Computed values

Calculations on AlH(CH3) on γ-TiAl(110), Al-terminated, precovered with F (17.5 nm⁻²) (cell cross-section 1.37 nm^2) with rev-vdW-DF2 (remark: the surface itself rearranges; the layer rearranges into a lower form than its reference; the search may have missed a lower arrangement of the layer; may include a further rebuilding of the surface) yield an Al–C bond length in the adsorbate of 1.94 Å, a C–H bond length in the adsorbate of 1.10 Å and an Al–H bond length in the adsorbate of 1.58 Å.